Calculated properties

[HSE06 hybrid DFT] alpha-GeSe (Pnma, #62), point defect Ni_Ge: nearest-neighbour Ni–Se distance, charge state 0 = 2.36 Å, displacement of Ni from the lattice site in charge state 0 = 0.43 Å, nearest-neighbour Ni–Se distance, charge state -1 = 2.34 Å, displacement of Ni from the lattice site in charge state -1 = 0.83 Å